DFT results

With r2SCAN meta-GGA, we obtain for Na2PtCl2F4 (C2/m) a volume of 20.0 Å³ per atom. With r2SCAN+rVV10, we obtain for monoclinic Bi3Se2S2Cl (C2/m) a hole mass (at 17° from the normal to the ab plane) of 0.14 m_e, a hole mass (along b) of 0.62 m_e and a hole mass (at 17° from a) of 1.7 m_e.